DFT results

formula	space group	case	functional	remark	result	experiment
(100)-oriented BaCuSi surface	P4/nmm	8.3 Å film	HSE12+SOC	-	calculated band gap 0.0 eV	-
ordered Cs0.2Rb0.8Br	I4/mmm	-	hybrid DFT (HSE06)	-	calculated band gap 5.4 eV	-
Ti2Pd5	C2/c	-	r2SCAN-L	-	density of states within about 0.4 eV of the Fermi level 0.719 states/eV per atom	-
Ba5SnS6	C2/m	-	DFT (r2SCAN)	-	energy of formation -2.1 eV/atom	-
Pd2CuSn	P4/mmm	neutral Sn-on-Pd antisite, 32-atom cell, from the pure elements	r2SCAN+D3(BJ)-ATM	doubtful	defect formation energy 2.0 eV	-
(100)-oriented SrLaSi4 surface	I-4m2	8.7 Å film	DFT (PBEsol)	-	surface energy 1.1 J/m2	-
AgAlTe2	I-42d	Re substituting for Ag, 1 in 8	r2SCAN+rVV10	doubtful: it includes the strain energy of another functional's geometry	substitution energy 4.6 eV	-
Zr2TiS6	-	neutral V_Zr defect in a sheet, 27-atom cell	DFT (PBEsol)	-	calculated widest gap near the Fermi level 0.925 eV; calculated gap between filled and empty levels 0.925 eV	-
(010)-oriented Ba3Cu2O5 surface	Immm	4.0 Å film	DFT (r2SCAN)	-	surface energy 0.8 J/m2	-
LuFe4B	P6/mmm	O_B defect, 1 in 6	hybrid DFT (HSE06)	-	net spin moment of the cell 56.3 μB; largest spin moment on one atom 2.935 μB	-
Lu4Sc2Zn5Si	Cm	-	DFT (PBEsol)	-	energy of formation -0.4 eV/atom	-
SrCaPdGa	Amm2	(110) surface, 10.7 Å film	TM	-	density of states within about 0.2 eV of the Fermi level 0.716 states/eV per atom	-
(110)-oriented Au2Cu3 surface	Immm	8.6 Å film	MACE-MPA-0 (machine-learned potential)	-	surface energy 0.9 J/m2	Cu0.6Au0.4 (alloy): mean surface energy = 0.93 J/m² (1123 K)
ordered Mg0.2Cd0.8Se0.2Te0.8	Cm	neutral H_i defect, 30-atom cell	WC	doubtful: the moment doesn't fit the electron count, so bands are partly filled on this k-mesh	net spin moment of the cell 0.889 μB; largest spin moment on one atom 0.121 μB	-
ZnBi2F12	P-1	-	rVV10	without LO-TO splitting	top optical phonon 545 cm-1	-
Co7Ga3	C2/m	-	DFT (PBEsol)	-	density of states within about 0.2 eV of the Fermi level 0.993 states/eV per atom; spin polarisation near the Fermi level -47.22 %; largest spin moment on one atom 1.670 μB	-
Y3RhZn2	P4/mmm	neutral V_Y defect (14-fold site), 24-atom cell	DFT (r2SCAN)	-	density of states within about 0.4 eV of the Fermi level 0.632 states/eV per atom	-
LiMnO4	Cmcm	neutral Mn_Li defect, 48-atom cell	DFT (PBEsol)	doubtful: the moment doesn't fit the electron count, so bands are partly filled on this k-mesh	calculated widest gap near the Fermi level 0.991 eV; calculated gap between filled and empty levels 0.000 eV	-
(101)-oriented Ta5Fe surface	P4/mmm	12.1 Å film	AM05	doubtful: it includes the strain energy of another functional's geometry	surface energy 3.1 J/m2	-
(11-20)-oriented KIrSe2 surface	R-3m	11.6 Å film	DFT (PBEsol)	-	surface energy 0.8 J/m2	-
TaWN	P4/nmm	Nb substituting for Ta, 1 in 8	WC	doubtful: it includes the strain energy of another functional's geometry	substitution energy -0.1 eV	-
(110)-oriented ScHfRhCo surface	F-43m	4.5 Å film	optB86b-vdW	doubtful: it includes the strain energy of another functional's geometry	surface energy 1.8 J/m2	-
orthorhombic InS	-	Re_In defect, 1 in 16	DFT (r2SCAN)	-	net spin moment of the cell 1.986 μB; largest spin moment on one atom 1.581 μB	-
Ba3Au4Cu2	C2/m	-	MACE-MPA-0 (machine-learned potential)	-	shear modulus (Hill average) 17.03 GPa; Young's modulus (Hill average) 44.83 GPa; Poisson's ratio (Hill average) 0.316; longitudinal speed of sound in a polycrystal 2.704 km/s; transverse speed of sound in a polycrystal 1.402 km/s; elastic Debye temperature 153.4 K	-
ScV2Ga4	I4/mmm	neutral vanadium-on-scandium antisite, 28-atom cell	DFT (PBEsol)	-	density of states within about 0.4 eV of the Fermi level 0.574 states/eV per atom; spin polarisation near the Fermi level 3.89 %; net spin moment of the cell 0.679 μB; largest spin moment on one atom 1.079 μB	-
ordered PtS0.5Se1.5	-	neutral S_Pt defect (next to 1 S and 5 Se) in a sheet, 24-atom cell	hybrid DFT (HSE06)	doubtful	electron affinity 4.2 eV	-
OsBr4	Cmmm	Fe_Os defect, 1 in 6	SevenNet-l3i5 (machine-learned potential)	doubtful: it includes the strain energy of another functional's geometry	substitution energy -1.1 eV	-
TaNb2Ge2	P4/mbm	-	PBEsol+DMFT	-	largest lasting moment of a d shell in the paramagnet 0.040 μB; largest instantaneous moment of a d shell 1.716 μB; mass enhancement of the quasiparticles 1.056	-
(11-20)-oriented CsNdS2 surface	R-3m	4.2 Å film	r2SCAN+SOC	-	electron affinity 3.2 eV	-
HfTaB4	P6/mmm	neutral V_Ta defect, 54-atom cell	DFT (r2SCAN)	-	mean outward shift of the defect site's first shell of neighbours -0.050 Å; largest shift of a host atom 0.057 Å	-
Zr2TaFe	-	(110) thin film, about 9 Å thick, with Mn for the outermost Fe	DFT (PBEsol)	-	mean distance to the nearest neighbour 2.613 Å; height between the outermost atoms 6.736 Å; distance from a replaced site to the nearest atom of the rest of the film 2.451 Å	-
(110)-oriented BaGa2Ge2 surface	Cmcm	12.2 Å film	r2SCAN+D3(BJ)+SOC	-	work function 3.0 eV	-